Computed values

We ran PBEsol on Co1 Ge2 Ir1 in No. 4 (remark: without LO-TO splitting) and found that its highest zone-center phonon is 285 cm⁻¹.

We ran LDA on a neutral Te vacancy defect in S3 Te1 Zr2 in No. 156 (24-atom simulation cell, with respect to the elemental phases) (remark: doubtful: it includes the strain energy of another functional's geometry) and found that its formation energy is 1.09 eV.

We ran PBE on a neutral As interstitial in Al4PAs2Sb in Pm (32-atom cell) and found that its calculated gap between filled and empty levels is 0.075 eV.

We ran SevenNet-0 (machine-learned potential) on Mo1 N4 Ta1 W2(11-20) surface in No. 156 (4.3 Å thick film) and found that its surface energy is 1.66 J/m².

When the (11-20) surface of KYF4 in R-3m (4.0 Å film) is calculated with LDA, the calculated smallest direct gap is 7.141 eV.

When Cu2 La1 Sn2(100) surface in No. 129 (4.5 Å thick film) is calculated with PET-OMAD-S (machine-learned potential), the surface energy is 0.88 J/m².

When alpha-LiSiNO(100) surface (7.9 Å thick film) is calculated with HSE06@PBE, the calculated band gap is 4.93 eV.

We ran RPBE on the (010) surface of GeSn2N4 in P21/m (8.3 Å film) (remark: doubtful: it includes the strain energy of another functional's geometry) and found that its surface energy is 1.27 J/m².

We ran AM05 on substitutional N on the H site in Ac1 H2 in No. 225 (1 in every 32 substituted) (remark: doubtful: it includes the strain energy of another functional's geometry) and found that its substitution energy is -0.84 eV.

When YScAl2N4 in I-4m2 is calculated with LDA, the formation energy is -1.67 eV per atom.

When substitutional Sn on the In site in CuPt-type InGaAs2 (+0.8% (0001) biaxial strain ({111} of the parent cubic lattice), 25% Sn-doped) is calculated with PBE+D3(BJ), the calculated gap between filled and empty levels is 0.000 eV.

We ran PBE on Al2 O6 Sc1 Y1 in No. 155 (remark: doubtful: the cell and its end members may not have kept one structure) and found that its energy of mixing from YAlO3 and ScAlO3 in the R-3c structure is 13.59 meV/atom.